DFT results

- amorphous indium gallium zinc oxide with an atomic ratio of In:Ga:Zn = 1:1:2, O atom (bonded to 1 In, 1 Ga and 2 Zn at 1.87 to 2.17 Å), defect-free quenched configuration #8: LAK on r2SCAN geometries (remark: such values missed their lab check; a learned potential made the glass) oxygen-17 quadrupolar coupling C_Q 1.69 MHz
- amorphous InGaZnO4 generated with a cooling rate of 3 K/ps, O atom (bonded to 1 In, 1 Ga and 1 Zn; 2.60 Å from the defect) at an O vacancy with one H 3.7 Å away (charge -1; as H on metal; the missing O was bonded to 1 In, 1 Ga and 2 Zn; the metals nearest to the vacant site are Ga at 1.2 Å, Ga at 1.7 Å, Ga at 2.8 Å, Zn at 3.0 Å and In at 3.3 Å): DFT (r2SCAN) (remark: such values missed their lab check; a learned potential made the glass; it may ionize in a larger cell; metals trap two of the electrons, and in HSE06 such forms are almost never as stable as charge +1; the sign means little, as η is near 1) oxygen-17 quadrupolar coupling C_Q 4.53 MHz, quadrupolar asymmetry parameter ηQ 0.99